Computed values

[r2SCAN] (1 1 1)-oriented Ru2TiSc surface (No. 225), half a layer of Ru termination above Sc: work function = 3.59 eV
[r2SCAN with HSE06 band edges] SnCdCu2Se2S2 (No. 42), N incorporated on the Se sublattice (N_Se): transition level above valence band (0/-1) = 0.08 eV, transition level below conduction band (0/-1) = 0.78 eV
[HSE06] (1 0 0)-oriented SrSe2F10 surface (No. 15), F termination above F and Se, from the bulk band edges: ionization potential = 9.07 eV
[HSE06] SrIr2P2 (P3221), (10-11) surface, ending in half a plane of Ir over P, Ir and P, from the bulk band edges: ionization potential = 4.30 eV
[r2SCAN] (0001)-oriented WIn6O12 surface (No. 148), 3 O termination above 3 O and 3 In, from the bulk band edges: electron affinity = 4.62 eV
[r2SCAN] Sc2AuZn (P4/mmm), (110) surface, ending in AuZn over 2 Sc and, on the other side, ending in 2 Sc over AuZn: mean surface energy = 1.67 J/m², mean tensile surface stress averaged over directions = 0.6 N/m
[r2SCAN with HSE06 band edges] Nb2O13Se4 (No. 7), vacant O site (Va_O), Wyck. 2a, frac. coords. 0.59 0.1 0.33, most defect-favoring growth limit (remark: further charges may be stable): formation energy with Fermi level at valence band top (charge +2) = -2.93 eV, formation energy with Fermi level at valence band top (charge +1) = -0.98 eV, formation energy with Fermi level at valence band top (charge 0) = 0.93 eV
[PBE0] rutile GeO2 (P42/mnm), Si on Ge's site next to a vacancy of Ge (remark: the host may rearrange around Si_Ge–v_Ge(0); Si_Ge–v_Ge can rearrange into a lower defect; v_Ge(0) can rearrange into a lower defect; the host may rearrange around v_Ge(0); v_Ge can rearrange into a lower defect): binding energy (positive if they attract) (Si_Ge(0) + v_Ge(0) → Si_Ge–v_Ge(0)) = -0.05 eV